First-principles data

| compound | system | theory | remark | result |
|---|---|---|---|---|
| NiAl (CsCl prototype), Σ3 (112)[1-10] symmetric tilt grain boundary, Zr on Al site | substitutional at an Al site 1.3 Å from the GB plane, one solute per 0.80 nm² | r2SCAN | not checked against measurements | ΔE_seg from a substitutional site in bulk NiAl (negative = attractive) -0.18 eV |
| CH2NH2* → CH2* + NH2* on Mo(111) | - | rev-vdW-DF2 | this method missed its lab check | Ea from the adsorbed reactant 0.85 eV |
| monoclinic hafnium oxide | osmium on the hafnium site (Os_Hf), overall spin moment 3 μB when the defect charge is +1, 2 μB when it is 0 | r2SCAN | such values missed their lab check | full width at half maximum of the emission band at 0 K for electron capture at charge +1 0.49 eV |
| wurtzite Al0.83Sc0.17N doped with 2.08% In on the cation sites | zero stress, single Al39Sc8InN48 SQS, monodomain state | HSE06 | the same calculation in r2SCAN+rVV10 missed its lab check | 33 component of the piezoelectric strain tensor d 10.1 pm/V; 31 component of the piezoelectric strain tensor d -3.9 pm/V; 15 component of the piezoelectric strain tensor d -2.8 pm/V; d33,f with in-plane substrate clamping, along c 6.66 pm/V |